Compound & Symmetry & Functional & V/N [Å³ per atom] \\
\hline
SrPbSe$_2$ & #123 & r2SCAN+rVV10 & 29.7 \\
Sr$_3$CaFe$_4$O$_{12}$ & #123 & r2SCAN+U & 11.3 \\